Simulation summary

Crystal & Symmetry & System & observed & Method & Remark & Calculated bandgap [eV] \\
\hline
HfNiGe & Pnma, orthorhombic & - & - & hybrid DFT (HSE06) & - & 0.0 \\
YMo$_{2}$W$_{2}$Cu$_{3}$O$_{12}$ & C2/m, monoclinic & - & - & HSE03 & - & 0.0 \\
Pd4Se & Fdd2 & - & Pd4Se (P-421c): band gap 0 eV (a metal, no gap) & DFT-PBEsol & - & 0.0 \\
Ba2AgSi & - & (11-20) film, about 9 Å thick (on the ordered crystal's own axes), with Cu for the outermost Ag & - & hybrid DFT (HSE06) & doubtful: the cells may be in different spin or electronic states, so their differences needn't come from the stated change & 0.3 \\
Ba$_{4}$SbBr$_{5}$ & C2/m, monoclinic & (110) face, thickness t = 19.0 Å & - & HSE12 & - & 2.4 \\
Co$_{3}$In$_{2}$O$_{8}$ & C2/m, monoclinic & - & - & hybrid DFT (HSE06) & doubtful & 0.8 \\
MgZrPd$_{2}$ & - & (110)-oriented film, ≈9 Å thick, Mg → Ga substitution at the outermost Mg sites & - & hybrid DFT (HSE06) & - & 0.0 \\
MnRh$_{5}$In$_{4}$ & P4/mmm, tetragonal & (101) face, thickness t = 12.4 Å & - & hybrid DFT (HSE06) & - & 0.0 \\
Ru$_{3}$Co & P6$_{3}$/mmc, hexagonal & - & - & PBEsol+DMFT & - & 0.0 \\
FrCsH$_{2}$O$_{2}$ & Cm, monoclinic & - & - & DFT (r2SCAN) & - & 4.0 \\
ordered ZrPtSn$_{0.5}$Si$_{0.5}$ & R3m, rhombohedral & - & - & DFT-PBEsol & - & 1.1 \\
Sr$_{2}$SiO$_{4}$ & Fddd, orthorhombic & - & - & hybrid DFT (HSE06) & - & 5.7 \\
Ti$_{4}$TaRu & C2/m, monoclinic & (010) face, thickness t = 8.9 Å & - & hybrid DFT (HSE06) & - & 0.0 \\
Sc$_{2}$AlN$_{3}$ & C2/m, monoclinic & - & - & GW (G₀W₀@r2SCAN) & - & 1.4 \\
ordered CdSe$_{0.5}$Te$_{0.5}$ & Pmc2$_{1}$, orthorhombic & (010) face, thickness t = 7.7 Å & - & hybrid DFT (HSE06) & - & 1.8 \\
ordered Zr$_{0.8}$Ti$_{0.2}$Zn & P4/mmm, tetragonal & (110) face, thickness t = 4.6 Å & - & HISS & - & 0.0 \\